Computed values

Calculations on As-site S paired with As-site C in GaAs (global-minimum configuration found for each charge state) with HSE yield a hydrostatic strain-induced shift in formation energy for charge state q = 0 at ΔV/V = -1.5% of -212 meV, a hydrostatic strain-induced shift in formation energy for charge state q = 0 at ΔV/V = +1.5% of 201 meV, a change in defect formation energy at -2% biaxial strain in the (001) plane, most favorable orientation, charge state 0 of -342 meV, a change in defect formation energy at +2% biaxial strain in the (001) plane, most favorable orientation, charge state 0 of 279 meV, an E_form(ε = -1%) − E_form(ε = 0), uniaxial σ ∥ [110], q = 0, lowest-energy orientation of -86 meV and an E_form(ε = +1%) − E_form(ε = 0), uniaxial σ ∥ [110], q = 0, lowest-energy orientation of 61 meV.
With HSE, we obtain for Bi on Si's site next to N on Si's site in diamond cubic Si (space group Fd-3m) (in its lowest form at each charge) a hydrostatic strain-induced shift in formation energy for charge state q = 0 at ΔV/V = -1.5% of -86 meV, a hydrostatic strain-induced shift in formation energy for charge state q = 0 at ΔV/V = +1.5% of 79 meV, a change in defect formation energy at -2% biaxial strain in the (001) plane, most favorable orientation, charge state 0 of -181 meV, a change in defect formation energy at +2% biaxial strain in the (001) plane, most favorable orientation, charge state 0 of 103 meV, an E_form(ε = -1%) − E_form(ε = 0), uniaxial σ ∥ [110], q = 0, lowest-energy orientation of -110 meV and an E_form(ε = +1%) − E_form(ε = 0), uniaxial σ ∥ [110], q = 0, lowest-energy orientation of -48 meV.
With HSE, we obtain for Hf-site Ta paired with Hf-site Sc in ferroelectric orthorhombic HfO2 (global-minimum configuration found for each charge state) (remark: the supercell may bias an open shell's anisotropy; not checked against measurements) a shift of the defect formation energy on -1.5% hydrostatic volume change, q = -1, Fermi level pinned at the valence band maximum of -9 meV, a shift of the defect formation energy on +1.5% hydrostatic volume change, q = -1, Fermi level pinned at the valence band maximum of 8 meV, a formation energy at -2% (001) biaxial strain relative to the unstrained crystal, charge state -1, Fermi level at the valence band maximum of -104 meV, a formation energy at +2% (001) biaxial strain relative to the unstrained crystal, charge state -1, Fermi level at the valence band maximum of 28 meV, a change in defect formation energy at -1% strain under uniaxial stress along [100], charge state -1, Fermi level at the VBM of -43 meV and a change in defect formation energy at +1% strain under uniaxial stress along [100], charge state -1, Fermi level at the VBM of 37 meV.
With HSE, we obtain for Li on Al's site next to S on N's site in wurtzite AlN (space group P63mc) (in its lowest form at each charge) (remark: not checked against measurements) a hydrostatic strain-induced shift in formation energy for charge state q = 0 at ΔV/V = -1.5% of 254 meV, a hydrostatic strain-induced shift in formation energy for charge state q = 0 at ΔV/V = +1.5% of -257 meV, a formation energy at -2% (001) biaxial strain relative to the unstrained crystal, q = 0 of 586 meV, a formation energy at +2% (001) biaxial strain relative to the unstrained crystal, q = 0 of -614 meV, an E_form(ε = -1%) − E_form(ε = 0), uniaxial σ ∥ [100], q = 0, lowest-energy orientation of 101 meV and an E_form(ε = +1%) − E_form(ε = 0), uniaxial σ ∥ [100], q = 0, lowest-energy orientation of -117 meV.